DFT results

CCSD(T)//PBE0-D3(BJ) run on gas-phase reaction TiH(OtBu)3 → Ti(OtBu)2 + tBuOH (remark: not checked against measurements; the saddle lies below the separated products; the products need a change of spin) finished: activation enthalpy at 298 K (one step) = 236.3 kJ/mol
PW6B95-D3(BJ)//ωB97X-D3(BJ) run on the gas-phase protolysis In(CH3)3 + CH3OH → In(CH3O)(CH3)2 + CH4 (remark: the same calculation in ωB97M-V missed its lab check on activation energies) finished: activation enthalpy at 298 K (from separated reactants, singlet path) = 34.6 kJ/mol
PW6B95-D3(BJ)//ωB97X-D3(BJ) run on gas-phase ligand exchange between SiH2Cl2 and Al(C2H5)3 to form SiHCl2CH2CH3 and AlH(C2H5)2 (remark: not checked against measurements) finished: activation enthalpy at 298 K (from separated reactants, singlet path) = 41.1 kJ/mol
PBE0-D3(BJ)//ωB97X-D3(BJ) run on gas-phase abstraction Co(tmeda)Cl2 + H → Co(tmeda)Cl + HCl, tmeda: tetramethylethylenediamine (remark: the same calculation in ωB97M-V missed its lab check on activation energies; the saddle lies below the separated products) finished: activation enthalpy at 298 K (from separated reactants, triplet path) = -50.3 kJ/mol
CCSD(T)//PBE0-D3(BJ) run on the gas-phase reaction NbI5 + H2O → NbI4(OH) + HI (remark: not checked against measurements; the barrier from the reactants' complex may be much higher) finished: activation enthalpy at 298 K (one step, from separated reactants) = 29.7 kJ/mol
CCSD(T)//PBE0-D3(BJ) run on gas-phase reaction TeEt2 + H2O → TeEt(OH) + C2H6 (remark: not checked against measurements; the barrier from the reactants' complex may be much higher) finished: activation enthalpy at 298 K (one step, from separated reactants) = 270.6 kJ/mol
ωB97M-V//PBE0-D3(BJ) run on gas-phase reaction InCp + NH3 → In(NH2) + CpH (remark: not checked against measurements; the saddle lies below the separated products; the barrier from the reactants' complex may be much higher) finished: activation enthalpy at 298 K (one step, from separated reactants) = 112.8 kJ/mol, Gibbs energy of activation at 298 K and 1 bar (one step, from separated reactants) = 153 kJ/mol, Gibbs energy of activation at 500 K and 1 bar (one step, from separated reactants) = 181 kJ/mol, Gibbs energy of activation at 700 K and 1 bar (one step, from separated reactants) = 209 kJ/mol
r²SCAN-D4//PBE0-D3(BJ) run on gas-phase reaction SiH2(NMe2)2 + H2O → SiH2(NMe2)(OH) + HNMe2 (remark: not checked against measurements; the barrier from the reactants' complex may be much higher) finished: activation enthalpy at 298 K (one step, from separated reactants) = 50.2 kJ/mol